When interstitial O near the a-Al$_2$O$_3$/a-InGaZn$_4$O$_7$ interface (0.1 Å into the amorphous Al2O3 from interface 1, bonded to 2 O at charge +2, bonded to 2 Al + 3 Zn at charge -2) is calculated with HISS (remark: one site in one model; a metastable level in HSE06; not converged with the cell's size; its depth differs with its charge; the same calculation in HSE06 missed its lab check), the transition level above valence band of amorphous InGaZn4O7 (+2/+1) is 1.99 eV.
When interstitial C near the interface of amorphous HfO2 on amorphous InGaZn4O7 (1.1 Å into the amorphous InGaZn4O7 from interface 2, bonded to 3 O at charge +4, bonded to 1 In + 2 O at charge 0) is calculated with HISS (remark: one site in one model; one charge is only metastable; includes a wider rearrangement of the stack; the defect moves or rebonds away from this site; not converged with the cell's size; its depth differs with its charge; the same calculation in HSE06 missed its lab check), the transition level above valence band of amorphous InGaZn4O7 (+2/+1) is 4.72 eV.